Simulation summary

We ran r²SCAN on the tetragonal P42/nmc phase of Hf₀.₅Zr₀.₅O₂ with Y (12.5% of cation sites) and Ge (6.25% of cation sites), charge-balanced by vacancies on 3.12% of the O sublattice (stress-free, one quasi-random Hf13Zr13Y4Ge2O62 cell) (remark: not checked against measurements; the tetragonal cell is distorted, and is tetragonal only on average) and found that its average high-frequency dielectric constant ε∞ is 4.70. We ran r²SCAN on HSE06 geometries on a vacancy of Al in α-Al2O3 (space group R-3c) (charge -2, spin 1/2, about C1 symmetry, nucleus: O with 4 Al at 1.84 to 1.98 Å, 2.62 Å from the atom with the most spin) (remark: in a test radical the isotropic part was over 25% off the all-electron value) and found that its isotropic hyperfine interaction with the oxygen-17 nucleus is -1.63 MHz and its anisotropic part b of the ¹⁷O hyperfine interaction (A∥ = a_iso + 2b) is -4.11 MHz.